DFT results

C9H5N (P-1), at 0.5 GPa by r²SCAN+D3(BJ) => longest distance from C to its first shell of neighbours 1.408 Å, change in volume -4.282 %
PtAgCuAl (Pmmm) by rev-vdW-DF2 => theoretical band gap 0.00 eV
hexagonal AlCu3 (P63/mmc, no. 194) by PBEsol => volume 12.0 Å³ per atom
tetragonal Al4AsGaP4 (I-4, no. 82) by PBEsol+D3(BJ) => theoretical smallest direct gap 1.869 eV